DFT results

| Compound | Symmetry | Case | measured | Method | Remark | E_form [eV/atom] |
|---|---|---|---|---|---|---|
| LiTbNiSn | F-43m | - | - | DFT-PBEsol | - | -0.60 |
| In2SiO5 | #62 | - | - | DFT (r2SCAN) | - | -2.27 |
| americium phosphide | #166 | - | - | SCAN+rVV10 | not the ground state; doubtful: it includes the strain energy of another functional's geometry | -1.31 |
| Fe3Pt2Ni | P3m1 | - | - | DFT (LDA) | doubtful: it includes the strain energy of another functional's geometry | 0.08 |
| Mn2FeGa3 | #123 | - | - | MS-PBEl | doubtful: it includes the strain energy of another functional's geometry | -0.21 |
| InGaAl4N2P4 | Cm | - | - | DFT (LDA) | doubtful: it includes the strain energy of another functional's geometry | -0.63 |
| LiAg2 | #227 | - | - | OFR2 | - | -0.05 |
| LiMnN | #31 | - | - | SevenNet-0 (machine-learned potential) | doubtful: it relaxed to a cell whose proportions differ from the given one's by over 8% | -0.51 |
| W3Nb3Pt2 | Pmm2 | - | - | DFT-PBEsol | - | -0.21 |
| Ti3IrPdIn3 | #174 | - | - | SevenNet-l3i5 (machine-learned potential) | - | -0.47 |
| WAlS4 | #65 | - | - | hybrid DFT (HSE06) | doubtful: it includes the strain energy of another functional's geometry | -0.54 |
| La2Ni4AuSi3 | #115 | - | - | DFT (r2SCAN) | - | -0.66 |
| ScF3 | P63/mmc | - | ScF3 (Pm-3m): formation enthalpy -1611.7 kJ/mol (298.15 K) | SevenNet-0 (machine-learned potential) | - | -3.65 |
| CrW3C2N2 | #187 | - | - | RPA@r²SCAN | - | -0.21 |
| Sc2Rh4GaAl | P4/mmm | - | - | DFT (r2SCAN) | - | -1.11 |
| Ca2RuAuO6 | #146 | - | - | DFT (r2SCAN) | doubtful: it includes the strain energy of another functional's geometry | -1.72 |
| LiC12 | - | freestanding sheet | - | DFT-PBEsol | - | -0.04 |
| C8H6O2 | #14 | - | - | r²SCAN+D3(BJ) | - | -0.17 |
| Mg3ZnS3Te | #6 | - | - | DFT-PBEsol | - | -1.13 |
| Cu3AsSSe3 | Cm | - | - | DFT-PBEsol | - | -0.16 |
| CsRbBa2P2 | #115 | - | - | PET-OMat-S (machine-learned potential) | - | -0.56 |
| CoZn2Ge | #194 | - | - | MACE-MPA-0 (machine-learned potential) | - | -0.12 |
| Cs4TlSb3 | #25 | - | - | DFT-PBEsol | - | -0.38 |
| Au5Sn4Bi | #156 | - | - | r²SCAN+SOC | doubtful: it includes the strain energy of another functional's geometry | 0.03 |
| ScHfGa4 | #216 | - | - | DFT (r2SCAN) | - | -0.47 |
| Hg7S2Te5 | R3m | - | - | PET-OMAD-S (machine-learned potential) | - | -0.12 |
| NiPtAg12 | #2 | - | - | PET-OMat-S (machine-learned potential) | - | 0.04 |
| IrPt2AgAl4 | #47 | - | - | MACE-MPA-0 (machine-learned potential) | - | -0.71 |
| Au4In3Sn3 | #13 | - | - | N12 | doubtful: it includes the strain energy of another functional's geometry | -0.09 |
| BaNa2GeSSe3 | #36 | - | - | PET-OMAD-S (machine-learned potential) | - | -1.12 |
| VZnGa | P63/mmc | - | - | DFT (LDA) | doubtful: it includes the strain energy of another functional's geometry | -0.03 |
| Cu6Sn | #166 | - | - | DFT-PBEsol | - | 0.03 |